Simulation summary

PBEsol gives the band of the rock of CH3 bonded to N (mixed with the antisymmetric N-C stretch of CH3 bonded to N; the 2nd highest in wavenumber of 3 such; 8 modes per cell) at the reacting site after the step O-H* + Mo(NMe2)4 → O-Mo(NMe2)3* + HNMe2 on hydroxylated (101) face of α-cristobalite SiO2 with 4.9 OH nm⁻² present as single silanols (A_cell = 1.6 nm²) (remark: not checked against measurements; the product may have lower forms) an integrated IR absorption intensity per cell, polarised along the surface normal of 34 km/mol.